DFT results

| Formula | Space group | Case | Method | Result | measured |
|---|---|---|---|---|---|
| RbNaMo3O10 | Pnma, #62 | - | HSE06 | calculated band gap 4.30 eV | - |
| Na2H(OH) | P21/m, #11 | - | r2SCAN+rVV10 | net moment 0.00 μB/atom | - |
| Na2O2 | P42/mnm | - | r2SCAN+rVV10 | energy of formation -1.14 eV/atom | Na2O2 (P-62m): formation enthalpy = -504.6 kJ/mol (298 K) |
| CuScTe2 | Fd-3m, #227 | - | HSE06 | energy of formation -0.84 eV/atom | - |
| Th2BeSiB2 | Imm2, #44 | - | r2SCAN | volume 16.4 Å³/atom | - |
| Ba2CaGa | Cmmm, #65 | - | r2SCAN | density 3.57 g/cm³; cohesive energy 2.47 eV/atom; states at Fermi level 0.666 per eV per atom | - |
| SrRhSi | P4/nmm, #129 | - | r2SCAN | density 4.89 g/cm³; energy above competing phases -28 meV/atom; cohesive energy 4.81 eV/atom; states at Fermi level 0.43 per eV per atom | - |
| Na5BiMo4O16 | I41/a, #88 | temperature: 300 | r2SCAN | lattice thermal conductivity in its best direction at 300 K by the Boltzmann equation in r2SCAN 1.14 W/(m K); mean lattice thermal conductivity with one isotope of each element at 300 K by the Boltzmann equation in r2SCAN 1.09 W/(m K); share of the heat-carrying phonons' scattering that is by four-phonon collisions at 300 K by the Boltzmann equation in r2SCAN 10 %; free path beyond which half of the heat is carried at 300 K by the Boltzmann equation in r2SCAN 15.0 nm | - |
| BeIn2O4 | I4/mmm | - | HSE06 | calculated least direct gap 2.36 eV; density 7.45 g/cm³; energy above competing phases 482 meV/atom | - |
| PtH | P63/mmc, #194 | - | r2SCAN | net moment 0.00 μB/atom | - |
| delafossite LuAgO2 | - | temperature: 300 | Boltzmann equation in r2SCAN | mean lattice thermal conductivity in r2SCAN at 300 K 12.7 W/(m K); lattice thermal conductivity in its worst direction at 300 K by the Boltzmann equation in r2SCAN 11.93 W/(m K); ratio of the best direction's lattice thermal conductivity to the worst's at 300 K by the Boltzmann equation in r2SCAN 1.20; mean width of the phonons, as a share of their frequency, at 300 K by the Boltzmann equation in r2SCAN 2.3 %; share of the lattice thermal conductivity that is tunnelling between modes at 300 K by the Boltzmann equation in r2SCAN 1 % | - |
| PrYCl6 | P-6 | - | r2SCAN+rVV10 | density 3.74 g/cm³; energy above competing phases 7 meV/atom | - |
| CrO(OH) | Pmn21, #31 | - | r2SCAN+U | largest atomic moment 2.41 μB; magnetisation 0.00 T; lead of parallel spins over the best other order -3 meV per magnetic atom | - |
| Li2CdZn | F-43m, #216 | - | r2SCAN+rVV10 | ratio of the second-greatest to the greatest of the three principal plasma energies 1 | - |
| NaCdAs | Pnma | - | PBE | energy of formation -0.39 eV/atom | - |
| BiMgO(BO3) | Pbcn | - | r2SCAN+rVV10 | net moment 0.00 μB/atom | - |